We ran r2SCAN+SOC on FrK4F5 (space group C2/m) and found that its spin splitting ΔEVB is 0.00 meV, its valence-band spin-splitting coefficient α is 0.00 eV Å, its spin-splitting energy ΔE (CB) is 0.00 meV and its linear spin-splitting coefficient of the conduction band is 0.00 eV Å.
When KYMo2O8 (space group Pbcn) is calculated with r2SCAN+SOC, the spin splitting ΔEVB is 0.00 meV, the valence-band spin-splitting coefficient α is 0.00 eV Å, the spin-splitting energy ΔE (CB) is 0.00 meV and the linear spin-splitting coefficient of the conduction band is 0.00 eV Å.
When Na4OsH6 (space group R-3c) is calculated with r2SCAN+SOC, the spin splitting ΔEVB is 0.00 meV, the valence-band spin-splitting coefficient α is 0.00 eV Å, the spin-splitting energy ΔE (CB) is 0.00 meV and the linear spin-splitting coefficient of the conduction band is 0.00 eV Å.
When C18H10Cl2N2O2 (space group P-1) is calculated with r2SCAN+SOC, the spin splitting ΔEVB is 0.00 meV, the valence-band spin-splitting coefficient α is 0.00 eV Å, the spin-splitting energy ΔE (CB) is 0.00 meV and the linear spin-splitting coefficient of the conduction band is 0.00 eV Å.
We ran r2SCAN+SOC on NaIn5S8 (space group F-43m) and found that its spin splitting ΔEVB is 1 meV and its spin-splitting energy ΔE (CB) is 0.00 meV.
We ran r2SCAN+SOC on C4H10HgS2 (space group C2/c) and found that its spin splitting ΔEVB is 0.00 meV, its valence-band spin-splitting coefficient α is 0.00 eV Å, its spin-splitting energy ΔE (CB) is 0.00 meV and its linear spin-splitting coefficient of the conduction band is 0.00 eV Å.
We ran r2SCAN+SOC on YWB4 (space group Pbam) and found that its spin splitting ΔEVB is 0.00 meV, its valence-band spin-splitting coefficient α is 0.00 eV Å, its spin-splitting energy ΔE (CB) is 0.00 meV and its linear spin-splitting coefficient of the conduction band is 0.00 eV Å.
When Lu2Si2O7 (space group P2_1/c) is calculated with r2SCAN+SOC, the spin splitting ΔEVB is 0.00 meV, the valence-band spin-splitting coefficient α is 0.00 eV Å, the spin-splitting energy ΔE (CB) is 0.00 meV and the linear spin-splitting coefficient of the conduction band is 0.00 eV Å.